Formula, Symmetry, System, Method, Remark, Result, expt.
cesium manganese telluride (Cs2MnTe2), No. 15, -, DFT (r2SCAN), -, cell parameter a 10.75 Å; unit-cell parameter b 15.41 Å; unit cell dimension c 7.163 Å, -
tungsten molybdenum tantalum nitride (WMo2TaN4), No. 187, "neutral vacant N site (next to 3 Mo and 3 Ta), 32-site supercell, all Δμ = 0 relative to the elemental phases", DFT (PBEsol), -, formation energy E_f 3.26 eV, -
Re18SeN5, No. 1, closely spaced dopants, PET-MAD-S 1.6 (machine-learned potential), -, pair binding energy (negative = bound) -0.430 eV, -
Ni3In2Bi2, C2/m, "(110) surface, 11.9 Å film", DFT (PBE), -, calculated bandgap energy 0.00 eV, -
potassium aluminum fluoride (KAlF4), No. 119, "(100) slab, film thickness 11.0 Å", HSE06@PBE, -, ionization potential (IP) 10.69 eV, -
hafnium zirconium titanium oxide (HfZrTi2O8), No. 21, -, DFT (PBE), doubtful: the cell and its end members may not have kept one structure, mixing energy relative to HfTiO4 and ZrTiO4 in the I-4m2 structure 0.726 meV per atom, -
tin oxide (SnO2), No. 186, "ultrathin sheet, 3L", HSE06@PBE, doubtful, electron affinity χ 5.87 eV, SnO2 (P42/mnm): electron affinity = 4.8 eV
RbMg2AsS, No. 119, -, DFT (PBE), -, calculated bandgap energy 0.85 eV, -